Simulation summary

- orthorhombic InAlCdO4 [Imma]: SCAN+rVV10 enthalpy of mixing ΔH_mix from the Fd-3m end members CdIn2O4 and CdAl2O4 33.81 meV atom⁻¹